Computed values

Crystal	Symmetry	System	Functional	Remark	Result
α-quartz SiO₂	-	(Hᵢ–V_{Si}) defect complex, charge 0, spin 1/2, about C1 symmetry, nucleus: O with 2 Si at 1.69 to 1.70 Å, part of the defect, 2.9 Å from the atom with the most spin	PBEsol on HSE06 geometries	-	isotropic part of the ¹⁷O hyperfine tensor 0.62 MHz; uniaxial hyperfine constant b of the oxygen-17 nucleus (A∥ = a + 2b) -0.34 MHz; quadrupolar coupling constant χ of oxygen-17 -7.47 MHz; spin-up minus spin-down electron count in the atom's Voronoi cell 0.000 electrons
monoclinic HfO2	P21/c	N on O's site next to N on O's site, charge +3, spin 1/2, on the O site with 3 Hf at a mean 2.08 Å and the O site with 3 Hf at a mean 2.08 Å, about C1 symmetry, nucleus: O with 4 Hf at 2.03 to 2.32 Å, 3.59 Å from the atom with the most spin	DD-PBE0 on HSE06 geometries	-	isotropic part of the ¹⁷O hyperfine tensor -3.20 MHz; uniaxial hyperfine constant b of the oxygen-17 nucleus (A∥ = a + 2b) -1.65 MHz; quadrupolar coupling constant χ of oxygen-17 0.93 MHz; spin-up minus spin-down electron count in the atom's Voronoi cell 0.011 electrons
corundum (Al₂O₃)	-	(Hᵢ–Hᵢ) defect complex, charge +1, spin 1/2, about C1 symmetry, nucleus: O with 4 Al at 1.87 to 2.01 Å and 1 H at 1.94 Å, 1.94 Å from the atom with the most spin	HSE	this charge is never the stable one	isotropic part of the ¹⁷O hyperfine tensor -32.9 MHz; uniaxial hyperfine constant b of the oxygen-17 nucleus (A∥ = a + 2b) -10.2 MHz; quadrupolar coupling constant χ of oxygen-17 2.17 MHz; η_EFG 0.52; spin-up minus spin-down electron count in the atom's Voronoi cell 0.056 electrons; PAW-sphere s spin population of the atom 0.004 electrons